Computed values

Formula & Symmetry & System & Method & Remark & Result \\
\hline
ligand redistribution HfI$_4$(g) + Si$_2$H$_6$(g) → HfHI$_3$(g) + SiH$_3$SiH$_2$I(g) & - & - & PBE0-D3(BJ)//ωB97X-D3(BJ) & not checked against measurements; the saddle lies below the separated products & ΔH‡ (298 K, singlet path, vs. separated reactants) 78.3 kJ/mol \\
Si(100)-(2×1):H,NH$_2$ (one of each per dimer, NH$_2$ at the same end of every dimer in a row) & - & band of the Si-N stretch of NH2 bonded to Si (mixed with the motion of the slab's own bonds; one mode per cell) at the reacting site before the step N-H* + SiMe3(NMe2) → N-SiMe3* + HNMe2, 1.2 nm² cell & DFT-PBEsol & - & d$_{avg}$ of the bonds involved in the stretching mode 1.751 Å \\
Si$_3$N$_4$ (trisilicon tetranitride) & P6$_3$/m, #176 & β-Si3N4-type structure, in tension along [2-1-10], other stresses relaxed & DFT-r2SCAN & on a coarse k-mesh that may miss the band edges & band-gap energy at the highest point of the r2SCAN stress–strain curve 1.70 eV \\
gaseous SeS & - & name: selenium monosulfide & ωB97M-V without VV10//ωB97X-D3(BJ) & not checked against measurements & isotropic static electronic polarizability 7.23 Å3 \\
amorphous multicomponent oxide with In, Ga and Zn cations in a mole ratio of 1:4:1 & - & O atom (bonded to 1 In and 2 Ga; 3.60 Å from the defect) at interstitial H (charge +1; as a hydroxyl; nearest metals Ga at 2.4 Å, Ga at 2.5 Å, Ga at 2.6 Å, Ga at 2.6 Å and In at 2.7 Å) & LAK on r²SCAN geometries & such values missed their lab check; a learned potential made the glass & NQCC C_Q for ¹⁷O 3.78 MHz \\
Cl(ads) on Mo(321) predosed with Si to 16.2 atoms per nm² & - & 1.11 nm² cell & optB88-vdW//rev-vdW-DF2 & the same calculation in rev-vdW-DF2 missed its lab check on clean surfaces; the surface itself rearranges & E$_{ads}$ (negative if bound) -3.55 eV; ΔE$_{ads}$ relative to the clean surface (positive = weaker adsorption) 1.13 eV \\
reaction hfac* → CHC(CF3)O* + CF3CO* on Ir(211) & - & hfac: hexafluoroacetylacetonate & r²SCAN+rVV10//rev-vdW-DF2 & the same calculation in rev-vdW-DF2 missed its lab check & barrier height from the adsorbed reactant to the transition state 0.65 eV \\
gas-phase DEA reaction C$_2$H$_5$F + e⁻ → CH$_3$CHF + H⁻ & - & parent molecule: fluoroethane & ωB97M-V//ωB97X-D3(BJ) & not checked against measurements & 0 K thermochemical limit for the reaction 3.41 eV \\
alpha-quartz SiO2 & P3221 & C on O's site next to N on O's site, charge 0, spin 1/2, about C1 symmetry, nucleus: O with 2 Si at 1.61 to 1.62 Å, 2.81 Å from the atom with the most spin & DFT-HSE06 & - & smallest-magnitude principal value of the ¹⁷O hyperfine tensor -21.6 MHz; ¹⁷O A-tensor eigenvalue of intermediate magnitude -21.8 MHz; oxygen-17 hyperfine interaction tensor eigenvalue farthest from zero -29.3 MHz; core-polarization contribution to the ¹⁷O isotropic hyperfine coupling constant 1.37 MHz \\
polar orthorhombic (Pca21) HfO2 with Sc on 6.25% of the cation sites and compensating vacancies on 1.56% of the O sites & - & (001) film at +3% biaxial strain, one quasi-random Hf30Sc2O63 cell & r²SCAN+rVV10 & - & mean BEC of Sc 3.89 e; mean BEC of Hf 5.17 e; mean BEC of O -2.58 e \\
fluorinated ($\bar{1}$11)-oriented slab of monoclinic HfO$_2$ with 18.3 × 10¹⁴ fluorine atoms per cm² & - & reaction Hf* + 4 F* + 2 NH3(g) → Hf vacancy + HfF4(NH3)2(g) at a top Hf atom (originally bonded to already come out onto the surface, 6.3 Å from its site, and has 6 F), in a rebuilt form of the surface, 1.31 nm² cell & rev-vdW-DF2//r²SCAN+rVV10 & not checked against measurements; the surface has many rebuilt forms, and lower ones may exist; the surface is metastable, as it has a lower form & energy change of the overall reaction per etched atom 0.47 eV \\
gaseous MoEtCl⁻ & - & rearranged, anion of: chloro(ethyl)molybdenum & ωB97M-V//ωB97X-D3(BJ) & - & spin multiplicity of the lowest electronic state 6 \\
two H at a single O vacancy site in amorphous In Ga oxide with In and Ga in the atomic ratio 1:2 & - & 8 sampled sites that can trap electrons, Fermi level at the conduction band minimum & DFT-r2SCAN & a learned potential made the glass; not checked against measurements & fraction of sites for which q = +2 is the stable charge state 100 % \\
m-ZrO$_2$ (100) slab in vacuum (P21/c, 6 cation layers) & - & with 1 HF taken up on each face per 28 Å² cell & HSE06 on r²SCAN+rVV10 geometries & this method missed its lab check; sensitive to the arrangement of H; the k-mesh can miss a band edge & IE from the bulk valence band edge (two-face mean) 9.02 eV \\
gas-phase reaction Ge(OH)4 → Ge(OH)3 + OH & - & - & ωB97M-V//PBE0-D3(BJ) & not checked against measurements & bond-breaking enthalpy at 298 K 434.2 kJ/mol; Gibbs energy change on reaction at 298 K and 1 bar 383 kJ/mol; Gibbs energy change on reaction at 500 K and 1 bar 349 kJ/mol; Gibbs energy change on reaction at 700 K and 1 bar 316 kJ/mol \\
single copper atom supported on bare m-HfO$_2$($\bar{1}$11) & - & unreacted with the surface & rev-vdW-DF2 & the same calculation in r2SCAN+rVV10 missed its lab check & adatom adsorption energy vs. free atom, sign chosen so that positive means bound 1.27 eV \\
Br loss from SiH$_2$Br* to give SiH$_2$* and Br* on the Si-terminated (10$\bar{1}$1) facet of hexagonal-phase MoSi$_2$ & - & - & harmonic transition-state theory on rev-vdW-DF2 & this method missed its lab check on barriers & base-10 logarithm of the forward reaction rate constant in s⁻¹ at 200 °C 12.0; base-10 logarithm of the forward reaction rate constant in s⁻¹ at 300 °C 12.1; base-10 logarithm of the forward reaction rate constant in s⁻¹ at 400 °C 12.1 \\
the Σ35 (513)[11-2] symmetric tilt grain boundary in CsCl-type IrAl & - & - & DFT-r2SCAN & - & nearest-neighbor Al-Al distance (shortest) 2.68 Å; shortest Al-Ir contact 2.41 Å; nearest-neighbor Ir-Ir distance (shortest) 2.46 Å \\
single Ru adatom on Cu(111) with In in a quarter of its top layer & - & - & r²SCAN+rVV10 & functionals disagree on its spin; the added element's arrangement is assumed & nearest-neighbor Cu distance at the lowest-energy site 2.45 Å; adsorption height at the most stable site, measured from the clean surface's topmost atom 1.06 Å; net Bader charge at the lowest-energy adsorption site -0.16 e; adatom local spin magnetic moment, magnitude, by Hirshfeld analysis at the energetically most favourable site 1.94 μB \\
gaseous RhHCl2 & - & name: dichlorohydridorhodium & ωB97M-V//ωB97X-D3(BJ) & not checked against measurements; a ground state's spin is unsure & vertical ionization potential 10.15 eV; adiabatic ionization energy (AIE) including structural rearrangement of the cation 8.77 eV; EA_vert 3.41 eV; adiabatic electron affinity E$_{ea}$ 3.59 eV \\
La10Si8O3 & P6/mmm & r2SCAN structure & r²SCAN with spin–orbit coupling & - & specific Sharvin conductance, (0001) plane 0.203 ×10¹⁵ S/m²; specific Sharvin conductance, (10$\bar{1}$0) plane 0.187 ×10¹⁵ S/m²; specific Sharvin conductance, (11$\bar{2}$0) plane 0.187 ×10¹⁵ S/m²; specific Sharvin conductance, (10$\bar{1}$1) plane 0.212 ×10¹⁵ S/m² \\
electron-induced ion-pair dissociation of gaseous S$_2$Cl$_2$ into SCl⁺ and SCl⁻ & - & parent molecule: disulfur dichloride & B2GP-PLYP-D3(BJ)//ωB97X-D3(BJ) & not checked against measurements & 0 K thermochemical limit for the reaction 9.69 eV \\
Ge(100)-(2×1) with each dimer carrying OH on one atom and H on the other, OH always on the same side of the row & - & reaction O-H* + SiH3(NiPr2) → O-SiH3* + HNiPr2 (first ligand exchange), 1.28 nm² cell & ωB97M-V//r²SCAN+rVV10 with a CCSD(T) cluster correction & r2SCAN+rVV10 missed its lab check on barriers; a higher saddle may lie on the way; the by-product is still bonded & reverse reaction barrier relative to the adsorbed product state 0.40 eV \\
reaction dmap* → CH3N(CH3)CH2CH(CH2)O* + H* on Al-terminated θ-CuAl2(001) & - & dmap: 1-dimethylamino-2-propoxide & rev-vdW-DF2 & - & length of the breaking C-H bond in the transition state 1.62 Å; abs(ν$_{imag}$) at the TS, rigid slab 1227 1/cm; net atomic Bader charges summed over the adsorbate in the transition state -1.78 e; change in forward activation energy on including zero-point energy -0.23 eV \\
gas-phase reaction GaMe(NMe2)2 → Ga(NMe2)2 + Me & - & - & r²SCAN-D4//PBE0-D3(BJ) & not checked against measurements & bond-breaking enthalpy at 298 K 291.7 kJ/mol \\
SiH$_3$(NiPr$_2$) adsorbed on the clean Ni(111) surface & - & coverage 1.20 per nm², intact & r²SCAN+rVV10 & at best metastable, as a reacted form is lower in r2SCAN+rVV10 & shortest interfacial H-Ni bond, adsorbate H to substrate Ni 1.90 Å; largest adsorption-induced change in C-H bond length 0.054 Å; largest adsorption-induced change in C-N bond length -0.024 Å; largest adsorption-induced change in Si-N bond length 0.022 Å \\
InGaZnO$_4$ in the amorphous state & - & O atom (bonded to 3 Ga; 2.78 Å from the defect) at interstitial H (charge -1; as a hydroxyl; nearest metals Ga at 2.4 Å, Ga at 2.4 Å, Zn at 2.6 Å, Zn at 3.1 Å and Zn at 3.1 Å) & HSE06 on r²SCAN geometries & such values missed their lab check; a learned potential made the glass; metals trap two of the electrons, and in HSE06 such forms are almost never as stable as charge +1; includes a lasting rearrangement of the glass & NQCC C_Q for ¹⁷O 6.39 MHz \\
gas-phase reaction Ir(C5Me5)(chd) → Ir(chd) + C5Me5 & - & chd: 1,3-cyclohexadiene & CCSD(T)//PBE0-D3(BJ) & not checked against measurements & bond-breaking enthalpy at 298 K 532.0 kJ/mol \\
protolysis reaction NbCl$_5$(g) + HN(CH$_3$)$_2$(g) → Nb(N(CH$_3$)$_2$)Cl$_4$(g) + HCl(g) & - & - & PBE0-D3(BJ)//ωB97X-D3(BJ) & the same calculation in ωB97M-V missed its lab check on transition metals' reaction enthalpies & heat of reaction ΔH at 298 K -4.1 kJ/mol \\
GaN (wurtzite), Li content 12.5% and Ti content 25% of cation sites & - & stress-free, one quasi-random Ga30Ti12Li6N48 cell, single domain & DFT-r2SCAN & not checked against measurements & C$_{11}$ 276 GPa; C$_{12}$ 121 GPa; C$_{13}$ 101 GPa; C$_{33}$ 236 GPa; C$_{44}$ 78 GPa \\
otherwise hydrogen-terminated Si(001) 2x1 surface whose outermost substrate layer is Ge & - & reaction AsHC(CH3)3* → AsH2* + CH2C(CH3)2(g) (β-hydride elimination; the group's β H atom goes to the As atom that bore the alkyl) at the two atoms of one dimer (Ge-AsHC(CH3)3 and Ge-H), 2.36 nm² cell & HSE06-D3(BJ)//r²SCAN+rVV10 & not checked against measurements; a lower path may exist; a structure isn't fully relaxed & activation energy barrier (E$_a$) 2.42 eV; reverse reaction barrier relative to the adsorbed product state 1.42 eV \\
GaAs (gallium(III) arsenide) & F$\bar{4}$3m, #216 & Te substituting for As at the Ga core of a 90° Shockley partial, Burgers vector 1/6⟨112⟩, line along ⟨110⟩, glide plane (111), core structure: glide set, with the double-period reconstruction, one defect per 16.0 Å of line & HSE06 on r²SCAN geometries & the same calculation in r2SCAN missed its lab check in Si; includes the potential of a charged line, which depends on the cell & segregation energy to the dislocation with E$_F$ at VBM + 0.45 eV, sign chosen so that positive means attraction 0.58 eV; segregation energy to the dislocation with E$_F$ at VBM + 1.19 eV, sign chosen so that positive means attraction 0.58 eV \\